First-principles data

Formula & Symmetry & System & Theory & Remark & Result \\
\hline
normal spinel magnesium aluminum oxide & - & - & PBE & - & highest zone-centre vibration of the computed cell 735.4 cm⁻¹ \\
lanthanum aluminum iron oxide LaAlFe$_2$O$_6$ & R32, rhombohedral & - & MACE-MPA-0 (machine-learned potential) & - & highest zone-centre vibration of the computed cell 614.3 cm⁻¹ \\
Ga$_6$S$_3$SeTe$_2$ & - & free-standing 2D crystal & PBEsol & - & highest zone-centre vibration of the computed cell 326.1 cm⁻¹ \\
ordered Mg$_{0.75}$Cd$_{0.25}$S & Pm-3m, cubic & - & PET-OMat-S (machine-learned potential) & - & highest zone-centre vibration of the computed cell 281.6 cm⁻¹; energy of mixing from CdS and MgS in the Fm-3m structure 23.20 meV/atom \\
perovskite potassium bismuthate & - & - & WC & - & highest zone-centre vibration of the computed cell 598.7 cm⁻¹ \\
BaSr3Al2Nb2O12 & I4mm & - & SevenNet-l3i5 (machine-learned potential) & - & highest zone-centre vibration of the computed cell 880.3 cm⁻¹ \\
TiLi & Pm-3m & - & r2SCAN & doubtful & highest zone-centre vibration of the computed cell 427.1 cm⁻¹ \\
Hf2ZrTiNb2N6 & C2 & - & PET-OMAD-S (machine-learned potential) & - & highest zone-centre vibration of the computed cell 606.3 cm⁻¹; energy of mixing from HfTiNbN3 and HfZrNbN3 in the Imm2 structure 3.635 meV/atom \\
potassium aluminum zirconium oxide K$_2$Al$_2$ZrO$_6$ & R-3m, rhombohedral & - & MACE-MPA-0 (machine-learned potential) & - & highest zone-centre vibration of the computed cell 864.9 cm⁻¹ \\
ordered Hf$_{0.5}$Zr$_{0.5}$Cl$_4$ & P2, monoclinic & - & PBE+D3(BJ) & - & highest zone-centre vibration of the computed cell 393.4 cm⁻¹; energy of mixing from HfCl4 and ZrCl4 in the P2/c structure -0.108 meV/atom \\
ordered PdSe$_{0.25}$S$_{1.75}$ & R3, rhombohedral & - & PET-OMat-S (machine-learned potential) & - & highest zone-centre vibration of the computed cell 427.5 cm⁻¹ \\
AgGaSSe & I2$_1$2$_1$2$_1$, orthorhombic & - & PBEsol & - & highest zone-centre vibration of the computed cell 332.5 cm⁻¹; energy of mixing from AgGaS2 and AgGaSe2 in the I-42d structure 4.884 meV/atom \\
ordered Cs$_{0.75}$K$_{0.25}$AgO & Imm2, orthorhombic & - & LDA & - & highest zone-centre vibration of the computed cell 531.5 cm⁻¹; energy of mixing from CsAgO and KAgO in the I4/mmm structure 15.98 meV/atom \\
CaCrO$_6$ReSr & F-43m, cubic & - & PET-OMat-S (machine-learned potential) & - & highest zone-centre vibration of the computed cell 862.0 cm⁻¹ \\
ordered Hf$_{0.5}$Zr$_{0.5}$SiSe & P4mm, tetragonal & - & r²SCAN+rVV10 & - & highest zone-centre vibration of the computed cell 396.9 cm⁻¹ \\
ordered Ga$_{0.5}$Al$_{0.5}$As$_{0.5}$P$_{0.5}$ & Cm, monoclinic & - & PBEsol & - & highest zone-centre vibration of the computed cell 428.5 cm⁻¹; energy of mixing from GaAlAs2 and GaAlP2 in the Cm structure 1.918 meV/atom \\